Simulation summary

Calculations on rhombohedral MgGePBi (R3m) (pressurized to 2 GPa) with PBE yield a mean atomic volume of 25 Å³/atom.